First-principles data

compound; symmetry; case; theory; remark; result
calcite-type GaBO3; -; in the unit cell of IrBO3; HSE06; -; "mean nearest-neighbor separation 1.520 Å; ⟨d⟩ from the Ga site to its 6 NNs 2.049 Å"
In2Sb2STe5; -; sheet; PBEsol; -; "mean nearest-neighbor separation 2.855 Å; separation of the outermost nuclei along the surface normal 7.020 Å; lattice parameter along the a axis 4.151 Å; b 7.169 Å; ⟨d⟩ from the In site to its 6 NNs 2.903 Å"
tetragonal LaNaCs2F6; I4/m; in the unit cell of Rb2NaLaF6; PBEsol; -; "mean nearest-neighbor separation 2.412 Å; ⟨d⟩ from the Cs site to its 8 NNs 3.111 Å"
tetragonal SrKAs; P4/nmm; in the unit cell of KSrSb; HSE06; -; "mean nearest-neighbor separation 3.307 Å; ⟨d⟩ from the As site to its 5 NNs 3.267 Å"
orthorhombic Ti2CaSrO6; Pmn2_1; in the unit cell of SrCaZr2O6; r2SCAN; -; "mean nearest-neighbor separation 2.013 Å; ⟨d⟩ from the Ti site to its 6 NNs 2.069 Å"
monoclinic Ga2Ru2Ca3Sr; Cm; strained +2.25% in shear between [010] and [100]; r2SCAN; -; "mean nearest-neighbor separation 2.766 Å; minimum first-shell distance around Ru 2.436 Å; longest center-to-vertex distance in the Ru coordination polyhedron 2.453 Å"
trigonal Sn4CuCo3; P3m1; -; r2SCAN+rVV10; doubtful; mean nearest-neighbor separation 2.531 Å
Mn2Ni2Au; P4/mbm; on the lattice of Ti2Ni2Au; PBEsol; -; "mean nearest-neighbor separation 2.507 Å; ⟨d⟩ from the Mn site to its 6 NNs 2.492 Å"
monoclinic V3TiSSe7; Pm; in the unit cell of TiMo3SSe7; r2SCAN+D3(BJ); -; "mean nearest-neighbor separation 2.465 Å; ⟨d⟩ from the V site to its 6 NNs 2.479 Å"
cubic Ni7Nb; Fm-3m; in the unit cell of NbRh7; PBEsol; -; "mean nearest-neighbor separation 2.699 Å; ⟨d⟩ from the Ni site to its 12 NNs 2.699 Å"
tetragonal CuGd2O4; I4/mmm; under uniaxial strain of -2.4% in the [100] direction, other dimensions fixed; PBEsol; -; "mean nearest-neighbor separation 2.094 Å; minimum first-shell distance around Cu 1.883 Å; longest center-to-vertex distance in the Cu coordination polyhedron 1.929 Å"
CoPt2; I4/mmm; +2% biaxial strain in the (001) plane, other dimensions held; PBEsol; -; "mean nearest-neighbor separation 2.628 Å; minimum first-shell distance around Co 2.628 Å; longest center-to-vertex distance in the Co coordination polyhedron 2.745 Å"
cubic CaIn2Ge; Fm-3m; in the unit cell of Li2CaGe; r2SCAN; -; "mean nearest-neighbor separation 2.853 Å; ⟨d⟩ from the In site to its 8 NNs 2.853 Å"
rhombohedral AlLaO3; R-3c; strained +1.2% in shear between [1-100] and [11-20]; HSE06; -; "mean nearest-neighbor separation 2.013 Å; minimum first-shell distance around La 2.464 Å; longest center-to-vertex distance in the La coordination polyhedron 2.921 Å"
trigonal WGaInO6; P-31c; under uniaxial strain of -1.5% in the [0001] direction, other dimensions fixed; HSE06; -; "mean nearest-neighbor separation 1.948 Å; minimum first-shell distance around W 1.912 Å; longest center-to-vertex distance in the W coordination polyhedron 1.912 Å"
monoclinic SnNbTi2S8; P2/m; in the unit cell of Hf2NbSnS8; r2SCAN+D3(BJ); -; "mean nearest-neighbor separation 2.464 Å; ⟨d⟩ from the Ti site to its 6 NNs 2.467 Å"
tetragonal CoNi4Pt5; P4/mmm; strained +3.6% in shear between [110] and [001]; PBEsol; -; "mean nearest-neighbor separation 2.559 Å; minimum first-shell distance around Pt 2.554 Å; longest center-to-vertex distance in the Pt coordination polyhedron 2.676 Å"
Sb4Te4Se3S; P1; -3% uniaxial strain along [010], other dimensions held; PBEsol; -; "mean nearest-neighbor separation 2.670 Å; minimum first-shell distance around Se 2.607 Å; longest center-to-vertex distance in the Se coordination polyhedron 2.896 Å"
trigonal Pt3Ti2S3Se7; P3m1; strained +5.4% in shear between [11-20] and [1-100]; r2SCAN+D3(BJ); -; "mean nearest-neighbor separation 2.463 Å; minimum first-shell distance around Se 2.467 Å; longest center-to-vertex distance in the Se coordination polyhedron 2.626 Å"
orthorhombic PdPtNi4Mn2; Pmmm; +2.25% biaxial strain parallel to (001), zero out-of-plane strain; r2SCAN; -; "mean nearest-neighbor separation 2.632 Å; minimum first-shell distance around Pd 2.634 Å; longest center-to-vertex distance in the Pd coordination polyhedron 2.664 Å"
Y2O3; Pbca; on the lattice of In2O3; r2SCAN; -; "mean nearest-neighbor separation 2.143 Å; ⟨d⟩ from the Y site to its 6 NNs 2.205 Å"
Sc2Ir2Zn; Immm; on the lattice of Sc2Co2Zn; r2SCAN; -; "mean nearest-neighbor separation 2.502 Å; Ir-site bond distance averaged over the first neighbor shell 2.416 Å"
trigonal Mn2Li14O9; P-3; +3% biaxial strain parallel to (0001), zero out-of-plane strain; HSE06; -; "mean nearest-neighbor separation 1.927 Å; minimum first-shell distance around O 1.894 Å; longest center-to-vertex distance in the O coordination polyhedron 2.216 Å"
rhombohedral NiPdF6; R-3; up-up-down-down magnetic structure; PBEsol; -; mean nearest-neighbor separation 1.933 Å